Calculated properties

formula, symmetry, system, functional, result
Mo6CrRe2C9, P-62m, -, r2SCAN meta-GGA, average volume per atom 10 Å³/atom
W4Fe2Ge, Cmmm, -, r2SCAN meta-GGA, average volume per atom 14 Å³/atom
Sr2Bi3RuO12, C2/m, -, r2SCAN meta-GGA, magnetization M 0.0 μ_B/atom
Zr2PNO5F6, I4_1md, start: HSE06, derived from G0W0@HSE06, G₀W₀ quasiparticle gap opening relative to HSE06 3.54 eV
cubic perovskite BaMoO3, Pm-3m, -, r2SCAN meta-GGA, magnetization M 0.0 μ_B/atom
Mg3V7Si5O20, C2/m, -, r2SCAN+U, E_hull (compound itself excluded from the hull) 20 meV/atom
GdIrO3, Imma, -, r2SCAN meta-GGA, ΔHf -2.1 eV per atom
Nb2FeC, P6_3/mmc, "double counting: fixed, bands: pbesol, kelvin: 600", PBEsol+DMFT at 600 K with a fixed double counting, "proportion of states on the magnetic ions at the poorer edge of the DMFT band gap, defined as 0 if the gap is absent or set by a broad band 0.00 %"